{"formula": "V2CSe2", "sg": "R-3m", "xc": "r2SCAN+rVV10", "CIELAB lightness L*": 74, "a* (CIELAB colour)": -3, "b*": 0.00, "colour coordinate C* (CIELAB)": 3}
{"formula": "IrScY", "sg": "P-62m, hexagonal", "xc": "r²SCAN", "CIELAB lightness L*": 73, "a* (CIELAB colour)": 6, "b*": -2, "colour coordinate C* (CIELAB)": 6}
{"formula": "SrYB12", "sg": "Fm-3m", "xc": "r²SCAN", "CIELAB lightness L*": 52, "a* (CIELAB colour)": -7, "b*": -13, "colour coordinate C* (CIELAB)": 14}
{"formula": "SnInMo", "sg": "Fddd, orthorhombic", "xc": "r²SCAN", "CIELAB lightness L*": 74, "a* (CIELAB colour)": 1, "b*": 0.00, "colour coordinate C* (CIELAB)": 1}
{"formula": "Mo2FeNi3", "sg": "P63/mmc", "xc": "r²SCAN", "CIELAB lightness L*": 84, "a* (CIELAB colour)": 1, "b*": 0.00, "colour coordinate C* (CIELAB)": 1}
{"formula": "AlAu2Y6", "sg": "Immm, orthorhombic", "xc": "r²SCAN", "CIELAB lightness L*": 78, "a* (CIELAB colour)": 2, "b*": 5, "colour coordinate C* (CIELAB)": 5}
{"formula": "Mg6Ni2Ag", "sg": "Immm", "xc": "r²SCAN", "CIELAB lightness L*": 86, "a* (CIELAB colour)": 1, "b*": -1, "colour coordinate C* (CIELAB)": 2}
{"formula": "Zn2Ca2Ge", "sg": "C2/m, monoclinic", "xc": "r²SCAN", "CIELAB lightness L*": 75, "a* (CIELAB colour)": 2, "b*": -2, "colour coordinate C* (CIELAB)": 3}
{"formula": "V2Ru3", "sg": "I4/mmm", "xc": "r²SCAN", "CIELAB lightness L*": 85, "a* (CIELAB colour)": -1, "b*": 0.00, "colour coordinate C* (CIELAB)": 1}
{"formula": "TbCoC2", "sg": "Amm2", "xc": "r²SCAN", "CIELAB lightness L*": 65, "a* (CIELAB colour)": 2, "b*": -7, "colour coordinate C* (CIELAB)": 7}
{"formula": "Sc3NiPd2Sn3", "sg": "P-62m", "xc": "r²SCAN", "CIELAB lightness L*": 76, "a* (CIELAB colour)": -2, "b*": 1, "colour coordinate C* (CIELAB)": 3}
{"formula": "WSi", "sg": "P213", "xc": "r²SCAN", "CIELAB lightness L*": 67, "a* (CIELAB colour)": 4, "b*": -8, "colour coordinate C* (CIELAB)": 9}
{"formula": "In4BiTe3", "sg": "I4/mmm, tetragonal", "xc": "r2SCAN+rVV10", "CIELAB lightness L*": 78, "a* (CIELAB colour)": -1, "b*": -7, "colour coordinate C* (CIELAB)": 7}
{"formula": "Cu4Pd", "sg": "P4_2/m, tetragonal", "xc": "r²SCAN", "CIELAB lightness L*": 84, "a* (CIELAB colour)": 1, "b*": 5, "colour coordinate C* (CIELAB)": 5}
{"formula": "ordered TiIn0.2Al0.8", "sg": "P4/mmm, tetragonal", "xc": "r²SCAN", "CIELAB lightness L*": 76, "a* (CIELAB colour)": -1, "b*": 2, "colour coordinate C* (CIELAB)": 2}
{"formula": "Ga2NiCa", "sg": "Cmcm, orthorhombic", "xc": "r²SCAN", "CIELAB lightness L*": 74, "a* (CIELAB colour)": 6, "b*": 2, "colour coordinate C* (CIELAB)": 6}